Simulation summary

NbFeCoSi (F4̄3m)
functional: DFT (r2SCAN)
magnetic moment per atom: 0.50 Bohr magnetons per atom

SrCd₂TeO₆ (R3̄)
functional: DFT (PBEsol)
C33: 175.5 GPa
C44: 54.35 GPa
Poisson's ratio (Hill): 0.290
longitudinal wave velocity of the polycrystalline aggregate: 5.468 km s⁻¹
polycrystalline shear wave velocity: 2.972 km s⁻¹
Debye temperature from elastic constants: 411.0 K

Co₂Al₂Ge (P3̄m1)
functional: TM
cell volume per atom: 13.1 Å³/atom

BaIn₂SnO₆ (R3)
functional: hybrid DFT (HSE06)
calculated smallest direct gap: 2.798 eV

WC-type niobium nitride (P6̄m2)
functional: TM
DOS within ~0.2 eV of E_F: 0.102 states/eV per atom

CaO₃ (Aea2), biaxial ε_∥ = +1.5%, (001) plane
functional: SevenNet-0 (machine-learned potential)
cell volume per atom: 13.0 Å³/atom

Pb₂TeBr₂ (R3̄m), lattice fixed to that of Pb₂TeI₂
functional: rVV10
lowest ω_opt(Γ) (< 0 if imaginary): 35.72 cm-1

MgCdZnS₃ (P3m1), biaxial ε_∥ = -1.2%, (0001) plane
functional: DFT (r2SCAN)
strain energy E_s: 2.456 meV/atom
average in-plane stress (tensile positive): -1.375 GPa

HfZrMo₂N₄ (P2/m)
functional: DFT (PBEsol)
remark: without LO-TO splitting
maximum zone-center phonon frequency (no LO-TO splitting): 603 cm-1

ScRuCo₂C (P4/mmm), biaxial ε_∥ = +1%, (001) plane
functional: TASK
magnetic moment per atom: 0.33 Bohr magnetons per atom

LiHgCl₃ (C2/m)
functional: HSE06+D3(BJ)
calculated E_g: 3.69 eV

Na2CdGeSeS3 (Cm)
functional: DFT (r2SCAN)
electron effective mass: 0.51 m0

RhPt (R3̄m)
functional: DFT (PBEsol)
phonon-induced electrical resistivity parallel to the basal plane at room temperature: 7.221 uOhm cm
phonon-induced electrical resistivity in the c direction at room temperature: 6.098 uOhm cm
λ_ep: 0.441
conduction-electron mean free path at room temperature: 5.952 nm

Sr₄SbPBr₂ (I4̄m2)
functional: hybrid DFT (HSE06)
ω_max(Γ) of the simulation cell: 254.3 cm-1
mixing energy relative to Sr₂SbBr and Sr₂PBr in the I41/amd structure: 12.08 meV/atom

SrCa₂SnO (P4/mmm)
functional: vdW-DF2
calculated E_g: 0.00 eV

Al₃As₂Sb (Pmn2₁)
functional: DFT (r2SCAN)
lowest ω_opt(Γ) (< 0 if imaginary): 59.73 cm-1
mean κ_lat (T = 300 K): 39.52 W/mK
κ_l,avg (300 K, no isotope scattering): 40.16 W/mK

VMoNbS₆ (Cm), biaxial ε_∥ = -2%, (001) plane
functional: MGGAC
calculated E_g: 0.00 eV

Ba₂N₂Br (C2/c), -2.4% [100] uniaxial strain
functional: DFT (PBEsol)
remark: without LO-TO splitting
maximum zone-center phonon frequency (no LO-TO splitting): 1314 cm-1

CuAl₄InO₈ (R3m)
functional: SevenNet-0 (machine-learned potential)
C44: 68.17 GPa
Poisson's ratio (Hill): 0.320
longitudinal wave velocity of the polycrystalline aggregate: 7.726 km s⁻¹
polycrystalline shear wave velocity: 3.974 km s⁻¹
Debye temperature from elastic constants: 607.7 K

TiCr₃ (Immm)
functional: DFT (PBEsol)
DOS within ~0.2 eV of E_F: 0.840 states/eV per atom
average band velocity magnitude at E_F: 3.562 10⁵ m/s

BiGa₃Se₆ (Pm)
functional: r2SCAN+D3(BJ)
cell volume per atom: 25.6 Å³/atom

Mo₂N (dimolybdenum nitride) (R3̄m)
functional: hybrid DFT (HSE06)
remark: without LO-TO splitting
maximum zone-center phonon frequency (no LO-TO splitting): 665 cm-1

GaAl₃PN₂As (Pm)
functional: PET-OMAD-S (machine-learned potential)
ω_max(Γ) of the simulation cell: 676.3 cm-1
mixing energy relative to GaAl₃N₃As and GaAl₃P₃As in the Pm structure: 11.32 meV/atom

Zr₆ZnAg (Pm3̄)
functional: DFT (r2SCAN)
DOS within ~0.2 eV of E_F: 1.117 states/eV per atom